First-principles data

MgZrO3 (R3c), temperature: 300; DFT (PBEsol); lattice thermal conductivity along c at 300 K by the Boltzmann equation in PBEsol: 10.27 W/(m K)
Ta2NiB2 (Immm); DFT (r2SCAN); bulk modulus: 289 GPa
SrCa4(PO4)3F (P63); DFT (r2SCAN); volume: 13 Å³/atom
vacancy-ordered double perovskite Cs2WCl6; hybrid DFT (HSE06); theoretical band gap: 1.4 eV
Sb2Se2S (Pnma); DFT (r2SCAN); electronic permittivity by r2SCAN: 14.05
Na3BiO4 (P2/c); DFT (r2SCAN); net moment: 0.0 μB/atom
CdInSbTe (R3m); HSE06+D3; theoretical least direct gap: 1.00 eV; density: 5.91 g/cm³; energy above competing phases: 21 meV/atom
tetrarooseveltite (BiAsO4); DD-r2SCANH with spin-orbit coupling; excess of the least direct gap over the band gap by DD-r2SCANH: 0.13 eV
Ca5CuSi3 (P63/mcm); DFT (r2SCAN); ratio of the second-greatest to the greatest of the three principal plasma energies: 0.54; share of sunlight that a flat surface absorbs: 49 %; transmittance of daylight through a film 200 nm thick: 0.00 %; plasmonic quality −ε1/ε2 at 555 nm: 0.00; reflectance at 555 nm: 53 %; contrast of the reflectance between polarisations at 555 nm: 12 points
SbSeBr (Pnma); HSE06+D3; energy of formation: -0.5 eV/atom
Cu2Zn (P-3m1); r2SCAN, intrinsic part, bands filled at 300 K; spin Hall conductivity in r2SCAN with the spin along its own flow: 12 ħ/e S/cm; spin Hall conductivity in r2SCAN: 76 ħ/e S/cm
Heusler Ni2MnSn; r2SCAN+DMFT at 600 K with a fixed double counting, paramagnetic, with an assumed rate for phonons; resistivity at 600 K by DMFT: 84 μΩ cm
Hf3SiO8 (P-43m); hybrid DFT (HSE06); theoretical least direct gap: 6.07 eV; theoretical band gap with spin-orbit coupling: 6.03 eV
benitoite-type BaSnSi3O9(10-10) surface; DFT (r2SCAN) (remark: may be polar); surface energy: 1.5 J/m2
Ga2GeO5 (Pnnm); hybrid DFT (HSE06); theoretical least direct gap: 4.50 eV; density: 4.92 g/cm³; energy above competing phases: -4 meV/atom; vs experimental value: density = 4.98 g/cm³
BaLaO (P4/nmm); r2SCAN+rVV10 (remark: the magnetic order is undecided); largest atomic moment: 0.14 μB; magnetisation: 0.00 T; size of the spin polarisation at Fermi level: 0.00 %
Bi3OTe3(10-11) surface (P63/m), alternate slab termination; r2SCAN+rVV10; surface energy: 0.5 J/m2
PbTi3O7 (P21/m); DFT (r2SCAN); density: 5.74 g/cm³; energy above competing phases: -8 meV/atom; cohesive energy: 6.32 eV/atom; vs experimental value: density = 5790 kg/m³ (monoclinic)
CsCl-type FeSi; DFT (r2SCAN); energy of formation: -0.3 eV/atom; vs experimental value: FeSi (P213): formation enthalpy = -80.6 kJ/mol, or -0.418 eV/atom (298 K)
Sr6CaSn(BO3)6 (R-3); hybrid DFT (HSE06); theoretical least direct gap: 5.95 eV; theoretical band gap with spin-orbit coupling: 5.88 eV
TbCo4B (P6/mmm); DFT (r2SCAN); volume: 12 Å³/atom
BaY2ZnO5 (Pnma), (112) surface; DFT (r2SCAN); surface energy: 1.2 J/m2
Ba4Tm6O13 (Iba2); DFT (r2SCAN) (remark: 4f levels left out); theoretical least direct gap: 3.09 eV
Mg2SiSe4 (Pnma); DFT (r2SCAN); net moment: 0.0 μB/atom
SrIrP (P213); the bands' velocities (r2SCAN, with PBEsol's spin-orbit correction); plasma energy in r2SCAN, with any correction for spin-orbit coupling: 2.41 eV
ilmenite NaBiO3 (R-3); r2SCANh; net moment: 0.0 μB/atom
Nd2Cu2Hg (Cmmm); r2SCAN, from the optical spectrum; plasma energy of the free electrons: 4.16 eV
Li6Ni9FeO20 (P-1); r2SCAN+U; shear modulus: 54 GPa; Young's modulus: 137 GPa
ZrNbC2 (R-3m); r2SCAN, from the Fermi surface; mean plasma frequency: 5.70 eV
AgHgSF(011) surface (Pmma); DFT (r2SCAN); ionization energy: 5.8 eV
BaW2O6 (C2/m); r2SCAN+U (remark: the magnetic order is undecided); net moment: 0.2 μB/atom
double perovskite Ba2TmNbO6; DFT (r2SCAN); density: 7.09 g/cm³; energy above competing phases: -82 meV/atom